Simulation summary

LiZn(CO3)(OH) (Pmn2_1, orthorhombic) / r2SCAN / powder d_eff 1.03 pm/V / maximum second-order NLO coefficient d for co-polarized fundamental and SH waves 2.13 pm/V / Miller δ 0.305 pm/V
3R-molybdenum ditelluride / r2SCAN / powder d_eff 26.7 pm/V / maximum second-order NLO coefficient d for co-polarized fundamental and SH waves 50.3 pm/V / Miller δ 0.009 pm/V
RbVO2(SO4) (P2_12_12_1, orthorhombic) / r2SCAN / powder d_eff 0.50 pm/V / maximum second-order NLO coefficient d for co-polarized fundamental and SH waves 0.69 pm/V / Miller δ 0.054 pm/V
CaAu2GeSe2S2 (C2, monoclinic) / r2SCAN / powder d_eff 12.4 pm/V / maximum second-order NLO coefficient d for co-polarized fundamental and SH waves 20.8 pm/V / Miller δ 0.067 pm/V
Nb2FePdSn2 (I-42d) / r2SCAN / powder d_eff 192 pm/V / maximum second-order NLO coefficient d for co-polarized fundamental and SH waves 263 pm/V / Miller δ 0.015 pm/V
cadmium telluride (P6_422, hexagonal) / r2SCAN+rVV10 / powder d_eff 0.00 pm/V / maximum second-order NLO coefficient d for co-polarized fundamental and SH waves 0.00 pm/V
NaInBr4 (P2_12_12_1, orthorhombic) / r2SCAN / powder d_eff 0.56 pm/V / maximum second-order NLO coefficient d for co-polarized fundamental and SH waves 0.76 pm/V / Miller δ 0.049 pm/V
BaSeS2 (P-42_1m, tetragonal) / r2SCAN / powder d_eff 1.42 pm/V / maximum second-order NLO coefficient d for co-polarized fundamental and SH waves 1.94 pm/V / Miller δ 0.010 pm/V
RbZnBe3F9 (P-6c2, hexagonal) / r2SCAN / powder d_eff 0.05 pm/V / maximum second-order NLO coefficient d for co-polarized fundamental and SH waves 0.07 pm/V / Miller δ 0.068 pm/V
RbSc(SeO3)2 (P6_3mc, hexagonal) / r2SCAN / powder d_eff 0.61 pm/V / maximum second-order NLO coefficient d for co-polarized fundamental and SH waves 1.04 pm/V / Miller δ 0.064 pm/V
AgAlSeS (Cc, monoclinic) / r2SCAN / powder d_eff 6.04 pm/V / maximum second-order NLO coefficient d for co-polarized fundamental and SH waves 10.9 pm/V / Miller δ 0.059 pm/V
NaBa4CuO4(CO3)2 (I-42m, tetragonal) / r2SCAN / powder d_eff 1.99 pm/V / maximum second-order NLO coefficient d for co-polarized fundamental and SH waves 2.72 pm/V / Miller δ 0.128 pm/V
K2AgAs (Cmcm, orthorhombic) / r2SCAN+rVV10 / powder d_eff 0.00 pm/V / maximum second-order NLO coefficient d for co-polarized fundamental and SH waves 0.00 pm/V
SrSnN2 (I-42d) / r2SCAN / powder d_eff 8.20 pm/V / maximum second-order NLO coefficient d for co-polarized fundamental and SH waves 11.2 pm/V / Miller δ 0.072 pm/V
Y3NbO7 (C222_1, orthorhombic) / r2SCAN / powder d_eff 0.04 pm/V / maximum second-order NLO coefficient d for co-polarized fundamental and SH waves 0.05 pm/V / Miller δ 0.001 pm/V
SrCaMgBi2 (Cmc2_1, orthorhombic) / r2SCAN / powder d_eff 25.9 pm/V / maximum second-order NLO coefficient d for co-polarized fundamental and SH waves 41.5 pm/V / Miller δ 0.029 pm/V
ordered In0.5Ga1.5O3 (Cm, monoclinic) / r2SCAN / powder d_eff 1.30 pm/V / maximum second-order NLO coefficient d for co-polarized fundamental and SH waves 2.59 pm/V / Miller δ 0.054 pm/V
YAlO3 (Pmc21) / r2SCAN / powder d_eff 0.45 pm/V / maximum second-order NLO coefficient d for co-polarized fundamental and SH waves 0.88 pm/V / Miller δ 0.023 pm/V
InGaSiF6 (P3m1, trigonal) / r2SCAN / powder d_eff 1.02 pm/V / maximum second-order NLO coefficient d for co-polarized fundamental and SH waves 2.17 pm/V / Miller δ 0.159 pm/V
ordered BeTe0.6Se0.4 (I-4m2, tetragonal) / r2SCAN / powder d_eff 4.50 pm/V / maximum second-order NLO coefficient d for co-polarized fundamental and SH waves 6.15 pm/V / Miller δ 0.028 pm/V
Ag4SeS (P4mm) / r2SCAN / powder d_eff 7.51 pm/V / maximum second-order NLO coefficient d for co-polarized fundamental and SH waves 9.63 pm/V / Miller δ 0.025 pm/V
Bi(TeO3)F (Pca2_1, orthorhombic) / r2SCAN / powder d_eff 3.37 pm/V / maximum second-order NLO coefficient d for co-polarized fundamental and SH waves 5.85 pm/V / Miller δ 0.072 pm/V
La3Bi5O12 (I-43m) / r2SCAN / powder d_eff 3.40 pm/V / maximum second-order NLO coefficient d for co-polarized fundamental and SH waves 4.64 pm/V / refractive index 2.168 / Miller δ 0.067 pm/V
Ag2CdSiSe3S (Cm, monoclinic) / r2SCAN / powder d_eff 17.9 pm/V / maximum second-order NLO coefficient d for co-polarized fundamental and SH waves 35.9 pm/V / Miller δ 0.090 pm/V
ordered Ga0.5Al0.5P (P-4m2, tetragonal) / r2SCAN / powder d_eff 23.9 pm/V / maximum second-order NLO coefficient d for co-polarized fundamental and SH waves 32.7 pm/V / Miller δ 0.061 pm/V
Ca5NbN5 (Cm, monoclinic) / r2SCAN / powder d_eff 21.6 pm/V / maximum second-order NLO coefficient d for co-polarized fundamental and SH waves 44.5 pm/V / Miller δ 0.193 pm/V
strontium oxychloride (P6_3mc, hexagonal) / r2SCAN / powder d_eff 0.08 pm/V / maximum second-order NLO coefficient d for co-polarized fundamental and SH waves 0.18 pm/V / Miller δ 0.010 pm/V
AgZnAsO4 (I-4, tetragonal) / r2SCAN / powder d_eff 2.26 pm/V / maximum second-order NLO coefficient d for co-polarized fundamental and SH waves 3.09 pm/V / Miller δ 0.154 pm/V
LiScAs2O7 (C2, monoclinic) / r2SCAN / powder d_eff 0.95 pm/V / maximum second-order NLO coefficient d for co-polarized fundamental and SH waves 1.60 pm/V / Miller δ 0.088 pm/V
Cu2MgSiSe4 (I-42m) / r2SCAN / powder d_eff 13.8 pm/V / maximum second-order NLO coefficient d for co-polarized fundamental and SH waves 18.9 pm/V / Miller δ 0.058 pm/V
MgCd2Te3 (Cc, monoclinic) / r2SCAN / powder d_eff 32.0 pm/V / maximum second-order NLO coefficient d for co-polarized fundamental and SH waves 44.6 pm/V / Miller δ 0.199 pm/V
Mg3ZnO4 (Cm) / r2SCAN / powder d_eff 1.57 pm/V / maximum second-order NLO coefficient d for co-polarized fundamental and SH waves 3.31 pm/V / Miller δ 0.171 pm/V